## L12 NiFe$_{3}$
r2SCAN results
remark: doubtful
volume: 12 Å³ per atom

## Hf2SnSe6 in C2/m, sheet, 1 layer
optB86b-vdW results
ionization energy: 5.9 eV

## YO$_{2}$ in C2/m, (010) surface, thickness t = 7.4 Å
vdW-DF2 results
calculated smallest direct gap: 2.256 eV

## SnZrS$_{2}$Te$_{2}$ in Pm
r2SCAN results
remark: doubtful: it includes the strain energy of another functional's geometry
formation energy: -0.8 eV per atom

## La2FeGe4 in Amm2
HSE06 results
remark: doubtful: it includes the strain energy of another functional's geometry
formation energy: -0.6 eV per atom

## CuMgKS$_{2}$ in P2/c, neutral antisite Cu on the Mg sublattice, 40-atom supercell
r2SCAN results
mean outward shift of the defect site's first shell of neighbours: -0.104 Å
largest shift of a host atom: 0.273 Å

## NbTaSc$_{2}$Ge$_{2}$ in P$\bar{4}$m2, (001) surface, thickness t = 22.1 Å
r²SCAN+SOC results
density of states within about 0.2 eV of the Fermi level: 0.827 states/eV per atom

## Bi$_{2}$Fe in I4/mcm, (101) surface, thickness t = 10.9 Å
HSE12 results
magnetic moment: 1.0 μB per atom

## GeSiN$_{2}$O in Cc, Ga replacing Si, 16.7% Ga-doped
r2SCAN results
net spin moment of the cell: 1 μB
largest spin moment on one atom: 0.154 μB

## ZnHf$_{2}$C in Cmcm, (001) surface, thickness t = 6.7 Å
vdW-DF3-opt1 results
remark: doubtful: it includes the strain energy of another functional's geometry
surface energy: 2.0 J/m²

## Zr4NbNi5Sn5 in R3m, Cd substituting for Sn (site 5 of 5), 1 in 15
r²SCAN+SOC results
remark: doubtful: it includes the strain energy of another functional's geometry
substitution energy: 1.5 eV

## CuAg$_{2}$PS$_{4}$ in Aem2
r2SCAN results
hole mass (harmonic mean over directions): 0.958 m_e

## NiHfGe in Pnma, (010) surface, thickness t = 7.7 Å
LDA results
work function: 4.6 eV

## YCuSe2 in P2/m
PET-OMat-S (machine-learned potential) results
formation energy: -1.2 eV per atom

## Zn$_{2}$Y$_{3}$Si$_{4}$ in C2/m
HSE06 results
density of states within about 0.2 eV of the Fermi level: 0.255 states/eV per atom

## Nb2Ir2GaBi intermetallic in Fdd2, Os incorporated on the Ir sublattice (Os_Ir), substitution level 1/8
r2SCAN results
substitution energy: 1.6 eV